{"formula": "Tl2AuLi3", "sg": "P3m1", "xc": "G0W0@r²SCAN", "G0W0 electron lifetime at 2 eV [fs]": 7.1, "electron IMFP at 2 eV (G0W0) [nm]": 6.2, "electron IMFP at 5 eV (G0W0) [nm]": 1.5, "quasihole lifetime at 2 eV from one-shot GW [fs]": 5.2, "hot-hole inelastic mean free path λ_h at 2 eV from one-shot GW [nm]": 3.22}
{"formula": "Ga2NiSc", "sg": "Cmcm", "xc": "G0W0@r²SCAN", "G0W0 electron lifetime at 2 eV [fs]": 6.7, "electron IMFP at 2 eV (G0W0) [nm]": 1.57, "electron IMFP at 5 eV (G0W0) [nm]": 0.6, "quasihole lifetime at 2 eV from one-shot GW [fs]": 6.8, "hot-hole inelastic mean free path λ_h at 2 eV from one-shot GW [nm]": 0.8}
{"formula": "OsMoTa2", "sg": "Fm-3m", "xc": "G0W0@r²SCAN", "G0W0 electron lifetime at 2 eV [fs]": 19.1, "electron IMFP at 2 eV (G0W0) [nm]": 8.5, "electron IMFP at 5 eV (G0W0) [nm]": 1.4, "quasihole lifetime at 2 eV from one-shot GW [fs]": 14.6, "hot-hole inelastic mean free path λ_h at 2 eV from one-shot GW [nm]": 6.5}
{"formula": "Y2Si3", "sg": "Imm2", "xc": "G0W0@r²SCAN", "G0W0 electron lifetime at 2 eV [fs]": 7.5, "electron IMFP at 2 eV (G0W0) [nm]": 4.1, "electron IMFP at 5 eV (G0W0) [nm]": 0.78, "quasihole lifetime at 2 eV from one-shot GW [fs]": 6.0, "hot-hole inelastic mean free path λ_h at 2 eV from one-shot GW [nm]": 2.4}
{"formula": "Sn4RhNi", "sg": "P4/mmm", "xc": "G0W0@r²SCAN", "G0W0 electron lifetime at 2 eV [fs]": 10.0, "electron IMFP at 2 eV (G0W0) [nm]": 8.8, "electron IMFP at 5 eV (G0W0) [nm]": 3.1, "quasihole lifetime at 2 eV from one-shot GW [fs]": 9.8, "hot-hole inelastic mean free path λ_h at 2 eV from one-shot GW [nm]": 2.0}
{"formula": "Sc2RhCu", "sg": "Pmma", "xc": "G0W0@r²SCAN", "G0W0 electron lifetime at 2 eV [fs]": 6.1, "electron IMFP at 2 eV (G0W0) [nm]": 1.4, "electron IMFP at 5 eV (G0W0) [nm]": 0.4, "quasihole lifetime at 2 eV from one-shot GW [fs]": 8.8, "hot-hole inelastic mean free path λ_h at 2 eV from one-shot GW [nm]": 2.6}
{"formula": "Zr2InSe4", "sg": "P2/m", "xc": "G0W0@r²SCAN", "G0W0 electron lifetime at 2 eV [fs]": 2.2, "electron IMFP at 2 eV (G0W0) [nm]": 0.8, "electron IMFP at 5 eV (G0W0) [nm]": 0.8, "quasihole lifetime at 2 eV from one-shot GW [fs]": 8.1, "hot-hole inelastic mean free path λ_h at 2 eV from one-shot GW [nm]": 2.69}
{"formula": "CdTl", "sg": "P4/nmm", "xc": "G0W0@r²SCAN", "G0W0 electron lifetime at 2 eV [fs]": 10.6, "electron IMFP at 2 eV (G0W0) [nm]": 14.8, "electron IMFP at 5 eV (G0W0) [nm]": 3.2, "quasihole lifetime at 2 eV from one-shot GW [fs]": 7.1, "hot-hole inelastic mean free path λ_h at 2 eV from one-shot GW [nm]": 7.6}
{"formula": "PdVTi2", "sg": "Fm-3m", "xc": "G0W0@r²SCAN", "G0W0 electron lifetime at 2 eV [fs]": 3.6, "electron IMFP at 2 eV (G0W0) [nm]": 0.8, "electron IMFP at 5 eV (G0W0) [nm]": 0.6, "quasihole lifetime at 2 eV from one-shot GW [fs]": 3.1, "hot-hole inelastic mean free path λ_h at 2 eV from one-shot GW [nm]": 0.9}
{"formula": "InPd4Ge", "sg": "Pmc2_1", "case": "start: r²SCAN", "xc": "G0W0@r²SCAN", "G0W0 electron lifetime at 2 eV [fs]": 12.3, "electron IMFP at 2 eV (G0W0) [nm]": 8.1, "quasihole lifetime at 2 eV from one-shot GW [fs]": 10.8, "hot-hole inelastic mean free path λ_h at 2 eV from one-shot GW [nm]": 1.3, "electron IMFP at 5 eV (G0W0) [nm]": 1.66}
{"formula": "Zr3GeSi", "sg": "Cmmm", "xc": "G0W0@r²SCAN", "G0W0 electron lifetime at 2 eV [fs]": 7.5, "electron IMFP at 2 eV (G0W0) [nm]": 3.0, "electron IMFP at 5 eV (G0W0) [nm]": 0.6, "quasihole lifetime at 2 eV from one-shot GW [fs]": 4.7, "hot-hole inelastic mean free path λ_h at 2 eV from one-shot GW [nm]": 1.1}
{"formula": "CaYAl4", "sg": "F-43m", "xc": "G0W0@r²SCAN", "G0W0 electron lifetime at 2 eV [fs]": 6.4, "electron IMFP at 2 eV (G0W0) [nm]": 2.3, "electron IMFP at 5 eV (G0W0) [nm]": 0.7, "quasihole lifetime at 2 eV from one-shot GW [fs]": 5.4, "hot-hole inelastic mean free path λ_h at 2 eV from one-shot GW [nm]": 2.9}